DFT results

r2SCAN meta-GGA gives CaY2Te3 (Immm) an average DOS within approximately ±0.2 eV of the Fermi level of 0.446 states/eV per atom.

HISS gives AlB2-type YSi₂ an average DOS within approximately ±0.4 eV of the Fermi level of 0.464 states/eV per atom.

HSE06 hybrid DFT gives a (110)-oriented surface of tetragonal Ru₄CoAl₅ (P4/mmm, tetragonal) (thickness t = 4.2 Å) (remark: doubtful: it includes the strain energy of another functional's geometry) a specific surface energy of 2.35 J/m2.

GGA-PBEsol predicts that TiNiGe half-Heusler has a K0 of 161 GPa.